DFT results

According to SOGGA, a neutral Al antisite on the Pd site (4-fold site) in Al4CuPd3La2 [P-4m2, no. 115] (30-atom host supercell) has a DOS within ~0.4 eV of E_F of 0.683 states/eV per atom.

At the AM05 level, IrCo11 [P-6m2] shows a DOS within ~0.4 eV of E_F of 1.053 states/eV per atom, a spin polarization near E_F of -36.21 % and a maximum site-projected spin moment of 1.610 μ_B.